Ba8Mo8O33 (P1) | HSE | calculated direct band gap 4.94 eV | calculated electronic band gap Eg with SOC included 4.86 eV
Li3PSe4 (lithium tetraselenophosphate) (Pmn21) | HSE | calculated direct band gap 2.99 eV | calculated electronic band gap Eg with SOC included 2.87 eV
AlMg2LiTeSe3 (P-3m1) | HSE | calculated direct band gap 3.21 eV
Y2Se3 (yttrium(III) selenide) (C2/c) | r2SCAN+rVV10 | calculated direct band gap 1.71 eV
Zr3AsN3 (C2/m) | HSE | calculated direct band gap 1.19 eV
Zn2Mg2TeS3 (P-4m2) | HSE | calculated direct band gap 2.45 eV | calculated electronic band gap Eg with SOC included 2.21 eV
MoTeSe (P31c) | HSE | calculated direct band gap 1.42 eV
GaAsO4 (gallium arsenate) (C2221) | HSE | calculated direct band gap 5.41 eV
Mo2HgCaO8 (P2/c) | HSE | calculated direct band gap 3.27 eV | calculated electronic band gap Eg with SOC included 3.14 eV
TlAsO4 (thallium(III) arsenate) (Cmcm) | HSE | calculated direct band gap 2.45 eV
Sn3O4F4 (P21/c) | r2SCAN+rVV10 | calculated direct band gap 2.57 eV
ZnCdGe2As4 (I-4) | HSE | calculated direct band gap 0.71 eV | calculated electronic band gap Eg with SOC included 0.62 eV
Cd2PbS3 (P-3m1) | HSE | calculated direct band gap 2.01 eV | calculated electronic band gap Eg with SOC included 1.17 eV
Zn3Ga6AlGe3N13 (P63) | HSE | calculated direct band gap 2.81 eV | calculated electronic band gap Eg with SOC included 2.81 eV
Zr6Bi2O15 (P-1) | HSE | calculated direct band gap 3.57 eV
GaInO3 (Pna21) | HSE | calculated direct band gap 3.33 eV | calculated electronic band gap Eg with SOC included 3.30 eV; vs observed: GaInO3 (β-Ga2O3 type, C2/m): band gap = 3.3 eV (approximate)
K2Si4O9 (potassium tetrasilicate) (P-421m) | HSE | calculated direct band gap 5.91 eV
3C-SiC (F-43m) | HSE | calculated direct band gap 5.72 eV; vs observed: smallest direct gap = 6.0 eV (cubic, 300 K)
ZnInAsSe (Pmn21) | HSE | calculated direct band gap 1.03 eV | calculated electronic band gap Eg with SOC included 0.98 eV
ZrPtBa3Se2S4 (P21/c) | HSE | calculated direct band gap 2.48 eV
HAsO3 (metaarsenic acid) (P1) | HSE | calculated direct band gap 4.83 eV
Ge3SbN3S3 (P63) | HSE | calculated direct band gap 3.68 eV | calculated electronic band gap Eg with SOC included 3.26 eV
LiLa4AlO8 (Cmmm) | HSE | calculated direct band gap 3.89 eV | calculated electronic band gap Eg with SOC included 3.70 eV
Mg4LiK3Te4Cl4 (P-43m) | HSE | calculated direct band gap 3.96 eV | calculated electronic band gap Eg with SOC included 3.73 eV